| Compound | Space group | Method | Optical dielectric constant | Lowest Γ-point optical vibrational wavenumber [cm⁻¹] | Highest Γ-point phonon frequency including LO–TO splitting [cm⁻¹] | Mean infrared-active phonon frequency [cm⁻¹] |
|---|---|---|---|---|---|---|
| Na-Li-Bi compound NaLi₂Bi | Fm3̄m | r²SCAN | 9.69 | 125 | 288 | 132 |